DFT results

| Compound | Symmetry | System | Method | Result | lab value |
|---|---|---|---|---|---|
| Mn3CrGe4 | R3 | uniaxially strained by -1.2% along [0001] | GGA-PBE | cell length a 6.763 Å; c 8.157 Å; ρ 7.822 g cm⁻³; average nearest-neighbor distance 2.421 Å; shortest bond length from Cr to its first coordination sphere 2.401 Å; maximum distance from Cr to its first-shell neighbors 2.924 Å | - |
| AlZr2N MAX phase | - | biaxial ε∥ = +1.6%, (0001) plane | GGA-PBEsol | cell length a 3.274 Å; c 14.16 Å; ρ 5.644 g cm⁻³; average nearest-neighbor distance 2.441 Å; shortest bond length from Zr to its first coordination sphere 2.263 Å; maximum distance from Zr to its first-shell neighbors 2.263 Å | - |
| Ta4ZrC5 | R-3m | - | GGA-PBE | cell length a 3.195 Å; c 39.18 Å; ρ 12.59 g cm⁻³; average nearest-neighbor distance 2.249 Å; shortest bond length from Ta to its first coordination sphere 2.239 Å; maximum distance from Ta to its first-shell neighbors 2.254 Å | - |
| CoMgBO4 | Ccc2 | - | PBE+U | cell length a 8.201 Å; b 14.64 Å; c 5.433 Å | - |
| Ga5InSe4S2 | Cm | biaxial ε∥ = +3.6%, (100) plane | PBE+D3(BJ) | cell length a 15.89 Å; b 3.902 Å; c 12.24 Å; ρ 4.677 g cm⁻³; average nearest-neighbor distance 2.438 Å; shortest bond length from In to its first coordination sphere 2.530 Å | - |
| TlPO3 | P-42_1c | uniaxially strained by -1% along [001] | GGA-PBEsol | cell length a 7.604 Å; c 10.96 Å; ρ 5.939 g cm⁻³; average nearest-neighbor distance 1.774 Å; shortest bond length from P to its first coordination sphere 1.497 Å; maximum distance from P to its first-shell neighbors 1.627 Å | unstrained TlPO3 (P-421c): a = 7.635, c = 11.087 Å |
| MgS | P6_3mc | - | DFT-LDA | cell length a 3.973 Å; c 12.85 Å; ρ 2.132 g cm⁻³; average nearest-neighbor distance 2.423 Å; shortest bond length from Mg to its first coordination sphere 2.421 Å; maximum distance from Mg to its first-shell neighbors 2.431 Å | MgS (cubic, Fm-3m): density 2.68 g/cm³ (298 K) |
| MoHfN2 | P-6m2 | - | GGA-PBEsol | cell length a 2.979 Å; c 5.510 Å; ρ 11.86 g cm⁻³; average nearest-neighbor distance 2.180 Å; shortest bond length from Hf to its first coordination sphere 2.252 Å; maximum distance from Hf to its first-shell neighbors 2.252 Å | - |